Compound & Case & Method & Remark & Permeation activation energy EP (maximum along the most favorable pathway through the glass, measured from the free gas) [eV] & Activation energy for diffusion, from the most stable site to the top of the easiest path through the glass [eV] & Zero-point contribution to the permeation barrier [eV] \\
\hline
densified amorphous SiO2 & one N2 molecule, at one cell's bottleneck, in a ring of 7 Si and 7 O atoms, centred 1.85 Å from the nearest atom of the undisturbed glass, closest contact N to O 2.38 Å & r2SCAN+rVV10 & not checked against measurements; the glass is a bond-switching model & 2.49 & 2.22 & 0.07 \\